Calculated properties

DFT (PBEsol) gives La₂AgCu₄Ge₃ (#115) a mean density of states in a window of roughly ±0.4 eV centred on E_F of 0.431 states/eV per atom.
r2SCAN meta-GGA gives a neutral Zr-on-Rh antisite in MgZrRuRh (P4mm) (32-atom cell, from the pure elements) a defect formation enthalpy ΔH_f of 1.98 eV.